First-principles data

We ran r2SCAN on r2SCAN+rVV10 geometries on a free-standing (110) film of 6 cation layers cut from rutile (P42/mnm) TiO2 (2×1 cell, bare, doped with 2 Sc for Ti and 1 O vacancy per 38 Å² cell, dopants in the outermost cation layer) (remark: not checked against measurements) and found that its solution energy (taking up bixbyite Sc2O3 and giving off rutile TiO2) is 0.775 eV per Sc and its change in the vacuum level difference across the slab relative to the undoped slab (surface closer to the dopants minus surface farther away) is -0.67 eV.
We ran r2SCAN+rVV10 on a free-standing (0001) film of 6 cation layers cut from hexagonal (P-3m1) La2O3 (p(2×2), bare surfaces, 1 Sc_La per 53 Å² cell in the first subsurface cation layer, hkl on a = 3.9, b = 3.9, c = 6.1 Å) (remark: not checked against measurements) and found that its solution energy (taking up bixbyite Sc2O3 and giving off hexagonal La2O3) is 0.910 eV per Sc and its change in the vacuum level difference across the slab relative to the undoped slab (surface closer to the dopants minus surface farther away) is 0.14 eV.
When an unsupported 6-cation-layer ZrO2 (101) slab cleaved from the tetragonal P42/nmc phase (orientation given for a 3.6 × 3.6 × 5.2 Å bulk cell, uncapped, scandium doping in the second cation plane, 2 Sc in place of Zr with 1 oxygen vacancy per 45 Å² cell) is calculated with r2SCAN on r2SCAN+rVV10 geometries (remark: not checked against measurements; the doped film is only metastable), the E_sol, Sc from bixbyite Sc2O3, monoclinic ZrO2 given off is -0.001 eV per Sc and the change in the vacuum level difference across the slab relative to the undoped slab (surface closer to the dopants minus surface farther away) is -0.92 eV.